Computed values

- Ti2TaW2C5 (R-3m), dilute V dopant: r2SCAN enthalpy of solution of V substituting for Ta -2.28 eV, heat of solution of vanadium on the tantalum sublattice at the solubility limit -1.07 eV, relaxation volume of V on the Ta site -3.0 Å^3